Calculated properties

Task: estimate the BEEF-vdW result for Ga3BN2Sb2 (Pm) (remark: doubtful: it includes the strain energy of another functional's geometry).
Answer: formation energy -0.03 eV/atom

Task: estimate the DFT-r2SCAN result for Ni11Ir (P-62m).
Answer: formation energy 0.03 eV/atom

Q: What does DFT (LDA) give for MoWTa2N4 (P3m1)?
A: The formation energy is -1.35 eV/atom.

Q: What does DFT-r2SCAN give for Hg4ZnMgS2Se4 (Cm)?
A: The formation energy is -0.55 eV/atom.

Q: What does DFT-PBEsol give for AlGa7P4Sb4 (R3m)?
A: The formation energy is -0.18 eV/atom.

Task: estimate the TM result for Pt3Zr2S3Se7 (P3m1) (remark: doubtful: it includes the strain energy of another functional's geometry).
Answer: formation energy -0.80 eV/atom

Task: estimate the DFT-r2SCAN result for MnCu2GeS2Te2 (C2).
Answer: formation energy -0.39 eV/atom

Task: estimate the LAK result for La6C2SnSb (Fm-3m) (remark: doubtful: it includes the strain energy of another functional's geometry).
Answer: formation energy -0.62 eV/atom